Simulation summary

one HCl molecule on free-standing monolayer h-BN with a ten-atom hole (two fused rings) whose 8 rim atoms each carry one H, the relaxed defect's two sides differ, and one is called the upper, at the transition state for passing through; r2SCAN+rVV10 (remark: within the noise); harmonic frequency of the guest's 5th highest mode (frozen sheet): 79 cm-1; ν_imag along the path (sheet atoms frozen): 79 cm-1
one HCl molecule on free-standing graphene with a six-atom hole (one ring) whose 6 rim atoms are replaced by N, at the transition state for passing through; r2SCAN+rVV10; harmonic frequency of the adsorbate's highest mode (frozen substrate): 2323 cm-1; guest harmonic frequency ω (mode 2 in descending order, sheet held rigid): 724 cm-1; fixed-sheet ν̃_harm of the 3rd highest guest mode: 716 cm-1; harmonic frequency of the guest's 4th highest mode (frozen sheet): 206 cm-1; harmonic frequency of the guest's 5th highest mode (frozen sheet): 195 cm-1; ν_imag along the path (sheet atoms frozen): 126 cm-1
one He atom on free-standing graphene with a Stone-Wales defect, at the transition state for passing through; r2SCAN+rVV10; harmonic frequency of the adsorbate's highest mode (frozen substrate): 1604 cm-1; guest harmonic frequency ω (mode 2 in descending order, sheet held rigid): 1347 cm-1; ν_imag along the path (sheet atoms frozen): 777 cm-1
single Se atom on freestanding pristine 1L h-BN, at the saddle point for passage through the sheet; r2SCAN+rVV10 (remark: bonds of the sheet break open; within the noise); harmonic wavenumber of the guest with the sheet held still (3rd highest mode, negative if imaginary): -88 cm-1